{"formula": "NpNa5O6", "sg": "C2/m", "case": "at 300 K", "xc": "r2SCAN", "κ_L ∥ a (within one 100 nm grain) [W m⁻¹ K⁻¹]": 2.1, "intragrain lattice thermal conductivity along b for a grain size of 100 nm [W m⁻¹ K⁻¹]": 1.9, "single-grain lattice thermal conductivity κ_l (c axis, 100 nm grain) [W m⁻¹ K⁻¹]": 2.1}
{"formula": "TaNi2", "sg": "I4/mmm", "xc": "r2SCAN", "phonon energy ħω below which 50% of the resistivity ρ(77 K) arises [meV]": 15}
{"formula": "TiPb9O11", "sg": "P4", "xc": "r²SCAN+rVV10", "remark": "without LO-TO splitting", "ω_max(Γ) [cm^-1]": 750}
{"formula": "AgCu4As3O12", "sg": "C2/c", "xc": "r2SCAN", "square root of the a-axis mean-square displacement of Ag at 298 K [Å]": 0.151, "r.m.s. amplitude of vibration of silver parallel to the b axis at 298 K [Å]": 0.120, "square root of the c-axis mean-square displacement (MSD) of Ag at 298 K [Å]": 0.150, "square root of the a-axis mean-square displacement of Cu at 298 K [Å]": 0.083, "r.m.s. amplitude of vibration of copper parallel to the b axis at 298 K [Å]": 0.073, "square root of the c-axis mean-square displacement (MSD) of Cu at 298 K [Å]": 0.126}
{"formula": "D023-Ga3Zr", "xc": "r2SCAN", "vibrational free energy F_vib at T = 50 K [meV/atom]": 28, "vibrational free energy F_vib at T = 100 K [meV/atom]": 24, "vibrational free energy F_vib at T = 200 K [meV/atom]": 4, "vibrational free energy F_vib at T = 298 K [meV/atom]": -27, "vibrational free energy F_vib at T = 600 K [meV/atom]": -165, "vibrational free energy F_vib at T = 1000 K [meV/atom]": -409}
{"formula": "Y4O4S3", "sg": "Amm2", "case": "CB electrons", "xc": "HSE06 + spin-orbit coupling", "peak τ-scaled power factor σS²/τ at 300 K [×10¹⁰ W/(m K² s)]": 13, "peak τ-scaled power factor σS²/τ at 600 K [×10¹⁰ W/(m K² s)]": 34, "peak τ-scaled power factor σS²/τ at 900 K [×10¹⁰ W/(m K² s)]": 57}
{"formula": "Cu2WSe4 (copper tungsten selenide)", "sg": "P-42m", "case": "CB electrons", "xc": "HSE06 + spin-orbit coupling", "thermoelectric power at 300 K and a carrier density of 1e+18 cm⁻³ [μV K⁻¹]": -557, "thermoelectric power at 300 K and a carrier density of 1e+19 cm⁻³ [μV K⁻¹]": -360, "thermoelectric power at 300 K and a carrier density of 1e+20 cm⁻³ [μV K⁻¹]": -171, "thermoelectric power at 300 K and a carrier density of 1e+21 cm⁻³ [μV K⁻¹]": -48}
{"formula": "SrGe3S4", "sg": "Pm", "xc": "r2SCAN", "strongest infrared line wavenumber [cm^-1]": 198, "intensity of the strongest IR band [km/mol]": 1078, "total infrared absorption intensity [km/mol]": 4019, "largest ω_LO among the polar modes [cm^-1]": 361}